{"formula": "lanthanum aluminum fluoride LaAlF6", "sg": "Fm-3m", "xc": "DFT-HSE06", "computed minimum direct energy gap [eV]": 9.27, "bandgap calculated with spin–orbit coupling (SOC) [eV]": 9.23}
{"formula": "MnFe3Co4", "sg": "P4/mmm", "xc": "DFT-r2SCAN", "modulus of rigidity [GPa]": 125, "modulus of elasticity in tension [GPa]": 312, "Poisson's ratio σ": 0.24, "density [g/cm3]": 8.27, "K [GPa]": 203, "A^U": 0.35}
{"formula": "Cs3U2O6(AsO4)", "sg": "C2/c", "xc": "DFT-r2SCAN", "electric field gradient (EFG) Vzz at arsenic nuclei [×10²¹ V/m²]": 1.90, "As-site field-gradient asymmetry parameter": 0.45, "modulus of the arsenic nuclear quadrupole coupling e²Qq/h [MHz]": 14.3, "max. NQR freq. (As) [MHz]": 7.38}
{"formula": "Sc2TiNi3", "sg": "Immm", "xc": "DFT-r2SCAN", "atomic volume [Å3/atom]": 15.2}